DFT results

PBEsol ΔSCF on r²SCAN+rVV10 geometries gives an O atom (in C5H8O2; bonded to H and C; accepting an H bond from O, donating an H bond to O) of reacted acetylacetone (enol) (inserted into a surface Si-Si bond) on Si(100)-(2×1), with one OH and one H on each dimer, and every OH on the same side of the row (coverage 0.85 per nm²) (remark: not checked against measurements; other products may be lower) a core-level O 1s binding-energy shift (relative to O bonded to H and C in gaseous Hacac) of -1.10 eV.
r2SCAN gives the point defect Tiᵢ in HfN (hafnium nitride) in Fm3̄m (remark: not checked against measurements) a solution energy (against bulk Ti) of 9.24 eV.
ωB97M-V//ωB97X-D3(BJ) gives gaseous Al(NEtMe)3 (name: tris(ethylmethylamido)aluminium) (remark: not checked against measurements; the ion is at best metastable) an adiabatic electron affinity of -0.32 eV and an anion vertical detachment energy of 0.79 eV.
rev-vdW-DF2 predicts that RuCl₂(CO)* on I-precovered Ru(0001), 4.9 I nm⁻² (1.02 nm² cell) has a shortest bond from adsorbate Ru to surface Ru of 2.86 Å, a shortest bond from adsorbate Cl to surface Ru of 2.40 Å, a Ru-C bond length within the adsorbate of 1.86 Å, a C-O bond length within the adsorbate of 1.16 Å and a longest Ru-Cl bond length within the adsorbate of 2.40 Å.
optB88-vdW//rev-vdW-DF2 gives CH₃CH(CH₂)NC(CH₃)NCH(CH₃)CH₃ on the (0001) surface of cobalt (remark: the same calculation in rev-vdW-DF2 missed its lab check) a formation energy (against CH4(g), NH3(g) and H2(g)) of 5.70 eV.
optB88-vdW//r²SCAN+rVV10 gives the reaction O-H* + Hf(NMe2)4 → O-Hf(NMe2)3* + HNMe2 (Hf(NMe2)4 = tetrakis(dimethylamido)hafnium) at a full inhibitor layer of aniline (bound by aniline + OH* → C6H6N* + H2O; 4.2 per nm²) on non-crystalline HfO₂ with 6.7 surface OH groups per square nanometer (1.19 nm² cell) (remark: not checked against measurements; a surface atom is drawn up, over an unknown barrier; one patch of a glass that a learned potential made) a reaction energy (from the separated reactants to the adsorbed products) of -0.31 eV and a reaction energy (from the separated reactants to the separated products) of 0.16 eV.
transition-state theory on optB88-vdW//r²SCAN+rVV10 gives the reaction [CHO2]* + Mo(CO)6 → [CHO2]Mo(CO)5* + CO at a full inhibitor layer of HCOOH (bound by HCOOH + NH2* → CHO2* + NH3; 4.3 per nm²) on amorphous Si3N4 with 4.3 NH2 and 4.3 NH per nm² (1.16 nm² cell, gas at 10 Pa) (remark: not checked against measurements; its edge-sharing tetrahedra may be unusually reactive; one patch of a glass that a learned potential made; the separated products may be too high; the slab has a lower form; with estimated vibrations) a log10 of the rate constant of desorption of the gaseous product in s⁻¹ (250 °C) of 12.4.
r²SCAN+rVV10 gives the reaction Si-O + H2 → Si-H + H-O of one molecule with one Si-O bond in Si₂N₂O in the amorphous state (at one 1.65 Å bond picked as typical, with the attacked Si bonded to 1 O and 3 N, and the leaving O to 2 Si at an angle of 115° to the bond) (remark: a learned potential made the glass) a calculated gap of the cell at Γ (before the molecule comes) of 3.60 eV, a calculated gap of the cell at Γ (with the molecule beside it, before it reacts) of 3.60 eV, a calculated gap of the cell at Γ (at the transition state) of 3.38 eV and a calculated gap of the cell at Γ (in the product) of 3.63 eV.
rev-vdW-DF2 gives WCp2H2 adsorbed on bare Cu(111) (coverage 1.14 per nm², intact) a shortest bond from adsorbate H to surface Cu of 1.85 Å.
r2SCAN predicts that the point defect Be_C in 4H-SiC in P6₃mc (on the quasi-cubic site of C, net spin 1 μB at charge +3 and 0 μB at charge +2) (remark: it has rearranged away from the named sites; a lower electronic state was found; such barriers missed their lab check, and real ones can be far lower) has a Marcus capture barrier (electron capture at charge +3) of 0.90 eV, a classical capture barrier from the configuration-coordinate curves (hole capture at charge +2) of 0.01 eV and a Marcus capture barrier (hole capture at charge +2) of 0.01 eV.
HSE06 on r²SCAN geometries gives an O atom (bonded to 2 In and 1 Ga; 1.62 Å from the defect) at interstitial H (charge +1; as a hydroxyl; nearest metals Zn at 2.4 Å, In at 2.6 Å, Ga at 2.6 Å, In at 2.7 Å and In at 2.8 Å) in a-In–Ga–Zn–O with cation ratio In:Ga:Zn = 10:1:1 (remark: such values missed their lab check; a learned potential made the glass) a quadrupole coupling C_Q of ¹⁷O of 3.93 MHz.
r2SCAN predicts that W_Ti in a-Ti₄₂C₁₇N₄₁ (mean over sites) (remark: not checked against measurements; a learned potential made the glass) has a substitution energy (against bulk W and bulk Ti) of 2.52 eV.
ωB97M-V//r²SCAN+rVV10 predicts that the reaction Cu* + I* + CO(g) → Cu vacancy + CuI(CO)(g) at a top Cu atom (originally bonded to 3 I) on CuI(110) facet (1.52 nm² cell) (remark: not checked against measurements; includes a rearrangement of the surface; the vacancy's form may be peculiar to r2SCAN+rVV10) has an overall reaction energy per atom removed of 2.51 eV.
harmonic transition-state theory on rev-vdW-DF2 predicts that the reaction N2O* → N2* + O* on Mo(110) (remark: this method missed its lab check on barriers; it probably has a faster way to split; no saddle, as the path falls straight to the products; a reactant or product has no intact minimum) has a log10 of the backward rate constant in s⁻¹ (300 °C, per site at unit coverages) of -15.3.
r2SCAN gives an O atom (bonded to 3 In and 1 Zn; 2.70 Å from the defect) at an O vacancy holding one H (charge -1; as H on metal; the missing O was bonded to 2 In and 2 Zn; nearest metals In at 1.6 Å, In at 1.9 Å, In at 2.5 Å, Zn at 2.5 Å and Zn at 2.8 Å) in a-In–Ga–Zn–O with cation ratio In:Ga:Zn = 5:1:6 (remark: not checked against measurements; a learned potential made the glass; it may ionize in a larger cell; metals trap two of the electrons, and in HSE06 such forms are almost never as stable as charge +1; includes a lasting rearrangement of the glass; without the cell's charged background, about 0.2 eV higher per unit of positive charge; with the core hole its sign may differ) an initial-state O 1s binding-energy shift (relative to its element's mean in the defect-free film) of -0.41 eV and an initial-state O 1s binding-energy shift (relative to the same atom without the defect) of -0.12 eV.
r2SCAN predicts that the Cl_O-V_O associate in baddeleyite (ZrO₂) (in its lowest form at each charge) (remark: not checked against measurements) has a relaxation volume (charge +3, Fermi level at the valence band top) of 8.9 Å³, a relaxation volume (charge +3, Fermi level at the conduction band bottom) of 9.3 Å³, a slope of the formation energy with tensile biaxial strain in the (001) plane (charge +3, Fermi level at the valence band top) of -115 meV/% and a slope of the formation energy with tensile strain under uniaxial stress along [100] (charge +3, Fermi level at the valence band top) of -13 meV/%.
harmonic transition-state theory on rev-vdW-DF2 predicts that the reaction SiClI* → SiCl* + I* on Si-terminated tetragonal MoSi2(112) (remark: this method missed its lab check on barriers; the surface itself rearranges) has a log10 of the backward rate constant in s⁻¹ (300 °C, per site at unit coverages) of 9.1.
PBEsol predicts that hexagonal ZrP in P6₃/mmc (r2SCAN structure) has a mean Fermi velocity of 5.06 ×10⁵ m/s.
ωB97M-V//r²SCAN+rVV10 predicts that HCl at the α-quartz SiO₂(0001) surface, F density 9.7 per nm² (coverage 0.70 per nm², intact) (remark: not checked against measurements) has an adsorption energy (negative if bound) of -0.20 eV.
LAK on r²SCAN geometries gives an O atom (neighbours Zn at 1.91 Å (which has 4 O), Zn at 1.94 Å (4 O), In at 2.01 Å (5 O); 3.25 Å from the defect) at an O vacancy (charge +2; the missing O was bonded to 1 In, 1 Ga and 1 Zn; nearest metals Zn at 2.2 Å, In at 2.2 Å, Ga at 2.3 Å, Zn at 3.3 Å and In at 3.4 Å) in amorphous In-Ga-Zn oxide (In:Ga:Zn = 4:2:3) (remark: such values missed their lab check; a learned potential made the glass) a quadrupole coupling C_Q of ¹⁷O of -3.72 MHz and a field-gradient asymmetry η of 0.78.
PBEsol gives HfO₂ in the monoclinic P21/c structure, Sn content 6.25% of cation sites, uncompensated oxygen-vacancy content 1.56% of oxygen sites (stress-free, one quasi-random Hf30Sn2O63 cell) (remark: not checked against measurements) an energy relative to the polar Pca21 phase of -47.2 meV per formula unit.
HSE06 ΔSCF on r²SCAN+rVV10 geometries gives an O atom (in ClMoO2; bonded to Mo) of the adsorbed product of the step MoO2Cl2 → MoO2Cl* + Cl* on bare GaN(10-10) (coverage 1.01 per nm²) (remark: not checked against measurements; the product may have lower forms; less sure, as electrons probably drifted into a level that the hole pulls down) a core-level O 1s binding-energy shift (relative to O bonded to Mo in gaseous MoO2Cl2) of -2.27 eV.
PBEsol gives intermetallic LuAg₂ in I4/mmm (r2SCAN structure) a ballistic conductance per area (across the (001) plane) of 0.436 ×10¹⁵ S/m², a ballistic conductance per area (across the (100) plane) of 0.463 ×10¹⁵ S/m², a ballistic conductance per area (across the (110) plane) of 0.499 ×10¹⁵ S/m², a ballistic conductance per area (across the (101) plane) of 0.473 ×10¹⁵ S/m² and a ballistic conductance per area (across the (111) plane) of 0.491 ×10¹⁵ S/m².
BEEF-vdW + harmonic transition-state theory on rescaled rev-vdW-DF2 geometries and vibrations gives O out-diffusion at the Rh(110) surface (1.6 O atoms/nm², from its most stable site 2.15 to 4.3 Å deep to that up to 2.15 Å deep) a log10 of the rate constant in s⁻¹ (200 °C) of 2.8, a log10 of the rate constant in s⁻¹ (300 °C) of 4.7 and a log10 of the rate constant in s⁻¹ (400 °C) of 5.9.
harmonic transition-state theory on optB88-vdW//rev-vdW-DF2 gives CH₃I(a) → CH₃(a) + I(a) on the Si-terminated (111) face of CoSi₂ (remark: the same calculation in rev-vdW-DF2 missed its lab check on barriers) a log10 of the forward rate constant in s⁻¹ (200 °C) of 5.9, a log10 of the forward rate constant in s⁻¹ (300 °C) of 7.1, a log10 of the forward rate constant in s⁻¹ (400 °C) of 8.0, a log10 of the backward rate constant in s⁻¹ (300 °C, per site at unit coverages) of -5.6 and a log10 of the reaction probability per collision from the gas (300 °C) of -4.8.
r2SCAN gives an O atom (bonded to 1 In and 3 Zn; 3.27 Å from the defect) at an O vacancy (charge 0; the missing O was bonded to 4 Zn; nearest metals Zn at 1.5 Å, Zn at 1.8 Å, Zn at 2.0 Å, Zn at 2.4 Å and Zn at 3.2 Å) in amorphous In-Zn-O with In:Zn = 1:5 (remark: such values missed their lab check; a learned potential made the glass) a quadrupole coupling C_Q of ¹⁷O of -1.91 MHz and a field-gradient asymmetry η of 0.78.
transition-state theory on optB88-vdW//r²SCAN+rVV10 predicts that the reaction [C2H5O]* + Hf(OtBu)4 → OtBu* + [C2H5O]Hf(OtBu)3 (Hf(OtBu)4 = tetrakis(tert-butoxo)hafnium) at a full inhibitor layer of ethanol (bound by EtOH → C2H5O* + ½ H2; 6.7 per nm²) on bare W(110) (1.48 nm² cell, gas at 10 Pa) (remark: not checked against measurements; from a constrained structure, not a true saddle; the final products' energy is unknown; with estimated vibrations) has a log10 of the net rate per site in s⁻¹, ignoring competing reactions (150 °C) of -56.1, a log10 of the net rate per site in s⁻¹, ignoring competing reactions (250 °C) of -46.8 and a log10 of the net rate per site in s⁻¹, ignoring competing reactions (350 °C) of -40.4.
r2SCAN predicts that an ordered substitutional alloy with Ga occupying 1/4 of the Al sites in AlN (aluminum nitride) in P6₃mc (wurtzite structure, neutral Al3GaN4 cell of symmetry P3m1, Ga fills whole (0001) planes) has a mean lattice constant a (of the host's cell) of 3.125 Å, a mean lattice constant c (of the host's cell) of 5.037 Å and a volume change per Ga atom (from the pure host) of 2.1 Å³.
r²SCAN+rVV10//rev-vdW-DF2 gives CN adsorbed on Ti₅Si₃(0001) exposing both Si and Ti atoms (remark: the same calculation in rev-vdW-DF2 missed its lab check; run without spin, with rev-vdW-DF2's change with spin added; the program warned about an electronic state) a formation energy (against CH4(g), NH3(g) and H2(g)) of 0.47 eV.
HSE06-D3(BJ)//r²SCAN+rVV10 predicts that the ligand transfer F* + TiCl4 → Cl* + TiFCl3, which hands Cl to a top Ga atom (originally bonded to 5 F) on five-coordinate site of GaF₃(011̄2) (2.01 nm² cell) (remark: not checked against measurements; the ligand ends on another atom) has a reaction energy (from the separated reactants to the separated products) of -0.46 eV and a desorption energy of the gaseous product of 0.45 eV.
optB88-vdW//rev-vdW-DF2 predicts that the conversion of adsorbed N(CH₃)₂ and adsorbed N₂H₄ into adsorbed HN(CH₃)₂ and adsorbed NH₂NH on N/Ti-terminated TiN(100) (remark: the same calculation in rev-vdW-DF2 missed its lab check; a lower minimum lies just before the saddle; the top lies below the separated reactants or products) has an activation barrier from the separately adsorbed reactants of -0.38 eV.
r²SCAN on r²SCAN+rVV10 geometries gives the reaction Si-O + H2O → Si-OH + H-O of one molecule with one Si-O bond in a-SiOC (9 at.% C, H-free, Si₄₂C₁₀O₆₄ supercell) (at one 1.63 Å bond picked as typical, with the attacked Si bonded to 3 O and 1 C, and the leaving O to 2 Si at an angle of 139° to the bond) (remark: barely checked against measurements; the glass is a bond-switching model; other bonds change too; probably about 0.2 eV too low, to judge by coupled cluster on molecules; the highest of 3 saddles; includes the molecule's move from another atom, where it may react more easily) an activation barrier (from the molecule's lowest state beside the bond) of 1.50 eV.